Computed values

Q: What does r2SCAN meta-GGA give for the (10-2) surface of Sr2InF7 (P21/c)?
A: The surface energy σ is 0.59 J/m².

Q: What does r2SCAN meta-GGA give for the (2-1-12) face of trigonal Ta6CN (P-31c)?
A: The surface energy σ is 2.53 J/m².